Calculated properties

At the r²SCAN level, Rb2Co2PtTe6 in P-31m shows a compression modulus of 38 GPa. At the r2SCAN+rVV10 level, TlTe3 in Im-3m shows a compression modulus of 47 GPa. At the r²SCAN level, Hf2TiN3 in I4/mmm shows a compression modulus of 276 GPa. According to r²SCAN, Ti2Mo2N3 in I4/mmm has a compression modulus of 301 GPa. At the r²SCAN level, Co3Pd2O9 in P-1 shows a compression modulus of 218 GPa. At the r²SCAN level, Ba2Ni2Ag in P-3m1 shows a compression modulus of 26 GPa. At the r2SCAN+U level, LaVO2F in Pnma shows a compression modulus of 118 GPa. At the r2SCAN+rVV10 level, BaZn2Se3 in Pmn21 shows a compression modulus of 48 GPa. According to r²SCAN, NaCaBi in F-43m has a compression modulus of 27 GPa. According to r²SCAN, LaSmTa2O8 in C2 has a compression modulus of 146 GPa. According to r²SCAN, Si11As4 in C2/m has a compression modulus of 60 GPa. At the r²SCAN level, K3Ba2N in P-3m1 shows a compression modulus of 10 GPa. According to r²SCAN, LiAuZn2 in Fm-3m has a compression modulus of 96 GPa. According to r²SCAN, Ag2GaBSe4 in I-4 has a compression modulus of 66 GPa. At the r²SCAN level, AgPd2Al5O8(OH)2 in P2/m shows a compression modulus of 166 GPa. At the r²SCAN level, Gd2W3O12 in Pbcn shows a compression modulus of 34 GPa.